MgCo2O4 (space group Fd-3m), temperature: 300, grain: 2000 | Boltzmann equation in r2SCAN | mean lattice thermal conductivity at 300 K by the Boltzmann equation in r2SCAN 64.19 W/(m K) | lattice thermal conductivity in its worst direction at 300 K by the Boltzmann equation in r2SCAN 64.19 W/(m K) | ratio of the best direction's lattice thermal conductivity to the worst's at 300 K by the Boltzmann equation in r2SCAN 1.00 | mean width of the phonons, as a share of their frequency, at 300 K by the Boltzmann equation in r2SCAN 0.39 % | share of the lattice thermal conductivity that is tunnelling between modes at 300 K by the Boltzmann equation in r2SCAN 1.67 % | mean lattice thermal conductivity in grains of 2000 nm at 300 K by the Boltzmann equation in r2SCAN 53.45 W/(m K)
Zr$_3$N$_4$ (space group Fd$\bar{3}$m, no. 227), temperature: 300 | Boltzmann equation in r2SCAN | mean lattice thermal conductivity at 300 K by the Boltzmann equation in r2SCAN 9.09 W/(m K) | lattice thermal conductivity in its worst direction at 300 K by the Boltzmann equation in r2SCAN 9.09 W/(m K) | ratio of the best direction's lattice thermal conductivity to the worst's at 300 K by the Boltzmann equation in r2SCAN 1.00 | mean width of the phonons, as a share of their frequency, in r2SCAN at 300 K 3.1 % | share of the lattice thermal conductivity that is tunnelling between modes at 300 K by the Boltzmann equation in r2SCAN 7.47 %
BaAgScTe$_3$ (space group Cmcm, no. 63), temperature: 300 | Boltzmann equation in r2SCAN | mean lattice thermal conductivity at 300 K by the Boltzmann equation in r2SCAN 1.03 W/(m K) | lattice thermal conductivity in its worst direction at 300 K by the Boltzmann equation in r2SCAN 0.74 W/(m K) | ratio of the best direction's lattice thermal conductivity to the worst's at 300 K by the Boltzmann equation in r2SCAN 2.02 | mean width of the phonons, as a share of their frequency, at 300 K by the Boltzmann equation in r2SCAN 4.10 % | share of the lattice thermal conductivity that is tunnelling between modes at 300 K by the Boltzmann equation in r2SCAN 13.34 %
GeSiTe$_3$ (space group R$\bar{3}$, no. 148), temperature: 300 | Boltzmann equation in r2SCAN+rVV10 | mean lattice thermal conductivity at 300 K by the Boltzmann equation in r2SCAN 0.86 W/(m K) | lattice thermal conductivity in its worst direction at 300 K by the Boltzmann equation in r2SCAN 0.46 W/(m K) | ratio of the best direction's lattice thermal conductivity to the worst's at 300 K by the Boltzmann equation in r2SCAN 2.29 | mean width of the phonons, as a share of their frequency, at 300 K by the Boltzmann equation in r2SCAN 2.03 % | share of the lattice thermal conductivity that is tunnelling between modes at 300 K by the Boltzmann equation in r2SCAN 7.96 %